Calculated properties

compound; case; theory; remark; result
bare InP(110); "etch step (*F)(*P)(*PF)2InF2 → the surface without it + InF3(g) (InF3 leaving; once the site has reacted with 3 F2), 1.47 nm² cell"; ωB97M-V//r2SCAN+rVV10; "not checked against measurements; a lower path may exist; it's only for a move to another site; other bonds change too; the saddle may be that of another motion"; overall barrier (largest rise from any state to a later one, desorption included) 2.49 eV
migration of the O atom deeper into Ru at its (0001) surface; the most weakly bound atom of an adsorbed layer of 15.7 O atoms/nm² (9 per cell), with the others left on the surface, from its most stable site on the surface to that up to 2.15 Å deep; r2SCAN+rVV10 on rescaled rev-vdW-DF2 geometries; not checked against measurements; overall barrier (without zero-point energy) 5.08 eV
outward diffusion of O at the N-terminated ε-TaN(10-11) surface; 1.2 O atoms/nm², from its most stable site up to 2.15 Å deep to that on the surface; BEEF-vdW on rescaled rev-vdW-DF2 geometries; "not checked against measurements; metastable, as a structure with a displaced host atom lies lower"; overall barrier (without zero-point energy) 0.05 eV
inward migration of H at the mixed Mo/Si-terminated (110) surface of tetragonal MoSi2; 1.9 H atoms/nm², from its most stable site on the surface to that up to 2.15 Å deep; RPBE on rescaled rev-vdW-DF2 geometries; not checked against measurements; overall barrier (without zero-point energy) 1.29 eV
4H-SiC(000-1) with one H on each top C atom; etch step (*Si)3CH + OH(g) → (*Si)3C• + H2O(g) (OH• taking H), 0.98 nm² cell; HSE06-D3(BJ)//r2SCAN+rVV10; "this method missed its lab check on barriers; no saddle was found; on the hexagonally stacked one of this polytype's two terraces; semilocal DFT tends to lower or remove radicals' barriers"; overall barrier (largest rise from any state to a later one, desorption included) 0.31 eV
AlN(10-10), with one NH2 on each top Al and one H on each top N; "reaction N-H* + N-Hf(NH2)3* → (N)2Hf(NH2)2* + NH3 (condensation; following N-H* + HfCl4 → N-HfCl3* + HCl and then N-HfCl3* + NH3 → N-HfCl2(NH2)* + HCl and then N-HfCl2(NH2)* + NH3 → N-HfCl(NH2)2* + HCl and then N-HfCl(NH2)2* + NH3 → N-Hf(NH2)3* + HCl; the grafted Hf is bonded to one NH and one NH2 of the surface), 0.93 nm² cell"; r2SCAN+rVV10; "not checked against measurements; the path ends above the lowest product, and the step's own rise may be far lower"; overall barrier (largest rise from any state to a later one, desorption included) 1.50 eV
(11-20) surface of α-AlF3; ligand transfer F* + Al(CH3)3 → CH3* + AlF(CH3)2, which hands CH3 to a top Al atom (originally bonded to 5 F), 1.39 nm² cell; RPBE//r2SCAN+rVV10; "r2SCAN+rVV10 missed its lab check on barriers; a higher saddle may lie on the way; a more strongly bound state lies off this path"; overall barrier (largest rise from any state to a later one, desorption included) 0.71 eV
inward diffusion of H at the Si-terminated MnP-type RhSi(011) surface; axes b < a < c, the most weakly bound atom of an adsorbed layer of 10.1 H atoms/nm² (8 per cell), with the others left on the surface, from its most stable site up to 2.15 Å deep to that 2.15 to 4.3 Å deep; rev-vdW-DF2; not checked against measurements; "overall barrier (without zero-point energy) 0.58 eV; zero-point correction to the barrier -0.04 eV; rate prefactor (300 °C) 1.1e+13 s⁻¹"
fluorinated beta-Ga2O3(010), 11.6 F/nm²; ligand transfer F* + TiBr4 → Br* + TiFBr3, which hands Br to a top Ga atom (originally bonded to 3 F and 2 O), 1.37 nm² cell; ωB97M-V//r2SCAN+rVV10; "r2SCAN+rVV10 missed its lab check on barriers; a higher saddle may lie on the way; a more strongly bound state lies off this path; the surface is metastable, as it has a lower form"; overall barrier (largest rise from any state to a later one, desorption included) 0.72 eV
outward diffusion of B at the Ni-terminated δ-Ni2Si(100) surface; axes b < a < c, 1.9 B atoms/nm², from its most stable site up to 2.15 Å deep to that on the surface; RPBE on rescaled rev-vdW-DF2 geometries; not checked against measurements; overall barrier (without zero-point energy) 1.13 eV
pristine (111) facet of bixbyite-phase Y2O3; "etch step *OH + *OH → *O + H2O(g) (H2O forming from OH and a neighbouring OH; once the site has reacted with 2 HCl), 1.94 nm² cell"; r2SCAN+rVV10; "not checked against measurements; a better way to the gas may need less; the initial surface may have a lower form; the saddle may be that of another motion"; overall barrier (largest rise from any state to a later one, desorption included) 3.52 eV
dried amorphous SiO2, with strained, exposed Si and 1.4 free OH per nm²; "reaction O-H* + Si2Cl6 → O-Si(SiCl3)Cl2* + HCl (first ligand exchange; SiCl3 = trichlorosilyl), 1.45 nm² cell"; HSE06-D3(BJ)//r2SCAN+rVV10 with a CCSD(T) cluster correction; "r2SCAN+rVV10 missed its lab check on barriers; includes a rearrangement after desorption; may bind too strongly, as part of the slab is held; one patch of a glass that a learned potential made"; overall barrier (largest rise from any state to a later one, desorption included) 1.06 eV
Ge(001)-(2×1)-Cl surface; "reaction P(SiH3)3(g) + Cl* → P(SiH3)2* + SiH3Cl(g) (exchange with a surface group; the two bonds swap partners) at a surface Ge atom, 2.56 nm² cell"; ωB97M-V//r2SCAN+rVV10 with a CCSD(T) cluster correction; "not checked against measurements; includes a rearrangement after desorption"; overall barrier (largest rise from any state to a later one, desorption included) 0.55 eV
O diffusion into the Si/Ti-terminated Ti5Si3(0001) surface; the most weakly bound atom of an adsorbed layer of 4.2 O atoms/nm² (2 per cell), with the others left on the surface, from its most stable site up to 2.15 Å deep to that 2.15 to 4.3 Å deep; RPBE on rescaled rev-vdW-DF2 geometries; not checked against measurements; overall barrier (without zero-point energy) 1.87 eV
hydroxylated monoclinic HfO2(-111), with 2.3 terminal OH and 2.3 bridging OH per nm²; "reaction O-H* + (O)2Hf(NEtMe)2* → (O)3Hf(NEtMe)* + HNEtMe (later ligand exchange; following O-H* + Hf(NEtMe)4 → O-Hf(NEtMe)3* + HNEtMe and then O-H* + O-Hf(NEtMe)3* → (O)2Hf(NEtMe)2* + HNEtMe; the grafted Hf is bonded to three O of the surface), 1.31 nm² cell"; HSE06-D3(BJ)//r2SCAN+rVV10; "r2SCAN+rVV10 missed its lab check on barriers; a lower path may exist; the path ends above the lowest product, and the step's own rise may be far lower"; overall barrier (largest rise from any state to a later one, desorption included) 2.59 eV
β-ZrF4(100) + 1 ZrF4 unit; ligand transfer F* + BCl3 → Cl* + BFCl2, which hands Cl to the added Zr atom (originally bonded to 6 F), 1.54 nm² cell; rev-vdW-DF2//r2SCAN+rVV10; "r2SCAN+rVV10 missed its lab check on barriers; a more strongly bound state lies off this path"; overall barrier (largest rise from any state to a later one, desorption included) 0.19 eV
fluorinated α-Al2O3(0001), with 10.2 F per nm²; ligand transfer F* + SiHCl(CH3)2 → Cl* + SiHF(CH3)2, which hands Cl to a top Al atom (originally bonded to 2 O and 2 F), 1.37 nm² cell; r2SCAN+rVV10; "this method missed its lab check on barriers; a more strongly bound state lies off this path; the starting site has a lower form"; overall barrier (largest rise from any state to a later one, desorption included) 0.65 eV
Si3N4(0001) (β phase) covered by NH2 at 6.0 per nm² and NH at 6.0 per nm²; etch step (*N)2(*NH)Si(NH2) + HF(g) + H2O(g) → (*N)2SiF(NH2)···*NH2 + H2O(g) (HF adding across the Si-N back bond (to *NH), with H2O as the proton's relay), 1.50 nm² cell; r2SCAN+rVV10; "this method missed its lab check on barriers; a better way to the gas may need less; a lower path may exist"; overall barrier (largest rise from any state to a later one, desorption included) 2.00 eV
HfF4(100); "ligand transfer F* + TiCl4 → Cl* + TiFCl3, which hands Cl to a top Hf atom (originally bonded to 6 F; already with 1 Cl in place of as many F), 1.52 nm² cell"; ωB97M-V//r2SCAN+rVV10; "r2SCAN+rVV10 missed its lab check on barriers; a lower path may exist; a more strongly bound state lies off this path; the barrier may be largely the molecule's release from another site"; overall barrier (largest rise from any state to a later one, desorption included) 1.24 eV
Ge(001)-(2×1)-H surface; reaction GeH3(g) + H* → GeH4(g) (abstraction by a radical) at a surface Sn atom next to Ge, 2.56 nm² cell; HSE06-D3(BJ)//r2SCAN+rVV10 with a CCSD(T) cluster correction; "r2SCAN+rVV10 missed its lab check on barriers; no saddle was found"; overall barrier (largest rise from any state to a later one, desorption included) 0.20 eV
hydroxylated wz-ZnO(0001) with 5.6 bridging OH per nm²; reaction OH* + H2S → SH* + H2O (surface group's replacement), 1.08 nm² cell; r2SCAN+rVV10; "not checked against measurements; a barrierless path may exist; a higher saddle may lie on the way; other bonds change too; the polar slab has an unscreened field; the product isn't quite the equation's; the saddle covers only a later part of the step"; overall barrier (largest rise from any state to a later one, desorption included) 0.99 eV
inward diffusion of O at the Co/Si-terminated CoSi2(110) surface; the most weakly bound atom of an adsorbed layer of 9.9 O atoms/nm² (8 per cell), with the others left on the surface, from its most stable site up to 2.15 Å deep to that 2.15 to 4.3 Å deep; rev-vdW-DF2; "not checked against measurements; metastable, as a structure with a displaced host atom lies lower"; "overall barrier (without zero-point energy) 2.04 eV; zero-point correction to the barrier -0.04 eV; rate prefactor (300 °C) 8e+12 s⁻¹"
a-InGaZnO4 with 6.9 OH/nm²; "reaction O-Zr(C5H5)(NMe2)2* + H2O → O-Zr(C5H5)(NMe2)(OH)* + HNMe2 (co-reactant's ligand exchange; following O-H* + ZrCp(NMe2)3 → O-Zr(C5H5)(NMe2)2* + HNMe2; the grafted Zr is bonded to two O of the surface), 1.16 nm² cell"; rev-vdW-DF2//r2SCAN+rVV10; "r2SCAN+rVV10 missed its lab check on barriers; a higher saddle may lie on the way; a lower path may exist; one patch of a glass that a learned potential made; the path ends above the lowest product, and the step's own rise may be far lower; the saddle may be that of another motion"; overall barrier (largest rise from any state to a later one, desorption included) 1.59 eV
migration of the O atom deeper into Pt at its (111) surface; the most weakly bound atom of an adsorbed layer of 14.8 O atoms/nm² (7 per cell), with the others left on the surface, from its most stable site up to 2.15 Å deep to that 2.15 to 4.3 Å deep; r2SCAN+rVV10 on rescaled rev-vdW-DF2 geometries; "not checked against measurements; a host atom moved far off its site; metastable, as a structure with a displaced host atom lies lower; the saddle leads to a state with a displaced host atom"; overall barrier (without zero-point energy) 1.92 eV
surfaceward diffusion of F at C49-TiSi2(021) (Si termination); axes a < c < b, 1.2 F atoms/nm², from its most stable site up to 2.37 Å deep to that on the surface; RPBE on rescaled rev-vdW-DF2 geometries; "not checked against measurements; the real surface would probably be partly covered by its own adatoms; a host atom moved far off its site; metastable, as a structure with a displaced host atom lies lower"; overall barrier (without zero-point energy) 0.22 eV
inward diffusion of O at the Si-terminated NbSi2(10-12) surface; 1.0 O atoms/nm², from its most stable site on the surface to that up to 2.15 Å deep; rev-vdW-DF2; "not checked against measurements; the saddle leads to a state with a displaced host atom"; "overall barrier (without zero-point energy) 2.26 eV; zero-point correction to the barrier -0.01 eV"
outward diffusion of O at the Ti(0001) surface; 1.9 O atoms/nm², from its most stable site up to 2.15 Å deep to that on the surface; RPBE on rescaled rev-vdW-DF2 geometries; "the same calculation in rev-vdW-DF2 missed its lab check; magnetic, but relaxed without spin"; overall barrier (without zero-point energy) 0.77 eV
migration of the O atom deeper into Cu at its (100) surface; the most weakly bound atom of an adsorbed layer of 5.1 O atoms/nm² (3 per cell), with the others left on the surface, from its most stable site on the surface to that up to 2.15 Å deep; BEEF-vdW on rescaled rev-vdW-DF2 geometries; not checked against measurements; overall barrier (without zero-point energy) 1.47 eV
hydroxylated monoclinic ZrO2(-111) with 4.5×10¹⁴ cm⁻² bridging OH groups; "reaction O-Hf(C5H5)(NMe2)2* + H2O → O-Hf(C5H5)(NMe2)(OH)* + HNMe2 (co-reactant's ligand exchange; following O-H* + HfCp(NMe2)3 → O-Hf(C5H5)(NMe2)2* + HNMe2; the grafted Hf is bonded to two O of the surface), 1.33 nm² cell"; HSE06-D3(BJ)//r2SCAN+rVV10; "r2SCAN+rVV10 missed its lab check on barriers; a higher saddle may lie on the way; the barrier may be largely the molecule's release from another site; the path ends above the lowest product, and the step's own rise may be far lower"; overall barrier (largest rise from any state to a later one, desorption included) 0.97 eV
N diffusion into the stepped Mo(321) surface; the most weakly bound atom of an adsorbed layer of 5.4 N atoms/nm² (3 per cell), with the others left on the surface, from its most stable site up to 2.15 Å deep to that 2.15 to 4.3 Å deep; rev-vdW-DF2; not checked against measurements; "overall barrier (without zero-point energy) 1.62 eV; zero-point correction to the barrier -0.02 eV; rate prefactor (300 °C) 7.6e+12 s⁻¹"
clean GaAs(110); "etch step *Ga + *AsH2 + HBr(g) → *Ga-Br + AsH3(g) (HBr turning AsH2 into AsH3; once the site has reacted with 2 HBr), 1.35 nm² cell"; RPBE//r2SCAN+rVV10; "not checked against measurements; a better way to the gas may need less; the barrier may be largely the molecule's release from another site"; overall barrier (largest rise from any state to a later one, desorption included) 0.32 eV
ZnF2(110) slab with one more ZnF2 unit; ligand transfer F* + HCl → Cl* + HF, which hands Cl to the added Zn atom (originally bonded to 5 F), 1.65 nm² cell; ωB97M-V//r2SCAN+rVV10; "r2SCAN+rVV10 missed its lab check on barriers; a more strongly bound state lies off this path; the product has a lower form"; overall barrier (largest rise from any state to a later one, desorption included) 0.76 eV